Computed values

* Hf₂IPSn₂ in P4mm: DFT (PBE) lowest optical phonon at the zone centre (negative if imaginary) 54.43 cm⁻¹
* La₂CdGa intermetallic in Amm2: PET-OMAD-S (machine-learned potential) (remark: doubtful: it relaxed to a cell whose proportions differ from the given one's by over 8%) lowest optical phonon at the zone centre (negative if imaginary) 44.74 cm⁻¹
* AlBP₂ in R3m: DFT (PBEsol) lowest optical phonon at the zone centre (negative if imaginary) 128.7 cm⁻¹, mean electronic relative permittivity 9.934
* La2GaAlO6 in P4/mmm: PET-OMat-S (machine-learned potential) lowest optical phonon at the zone centre (negative if imaginary) 65.14 cm⁻¹
* ordered Zr₀.₅Hf₀.₅O₂ in P-4m2, at 12 GPa: DFT (PBE) lowest optical phonon at the zone centre (negative if imaginary) 124.3 cm⁻¹
* MgSnN₂ (magnesium tin nitride) in R3m: DFT (PBE) lowest optical phonon at the zone centre (negative if imaginary) 122.8 cm⁻¹
* NbSe₂ (niobium selenide), 2D form: DFT (PBE) lowest optical phonon at the zone centre (negative if imaginary) 124.7 cm⁻¹
* I₂Li₄Se₂Sr in P4/mmm: DFT (PBEsol) lowest optical phonon at the zone centre (negative if imaginary) 21.85 cm⁻¹
* Mg₂YTaO₆ (magnesium yttrium tantalum oxide) in P4/mmm: DFT (PBEsol) lowest optical phonon at the zone centre (negative if imaginary) -333.6 cm⁻¹
* BeCdZnSe₃ (beryllium cadmium zinc selenide) in P3m1: MACE-MPA-0 (machine-learned potential) lowest optical phonon at the zone centre (negative if imaginary) 36.47 cm⁻¹
* ZrTe₂ (zirconium telluride) in P-3m1: PBE+D3(BJ) lowest optical phonon at the zone centre (negative if imaginary) 100.9 cm⁻¹
* ordered AlSe₀.₅S₀.₅, 2D form, biaxial strain ε∥ = -2%: DFT (PBE) lowest optical phonon at the zone centre (negative if imaginary) 69.73 cm⁻¹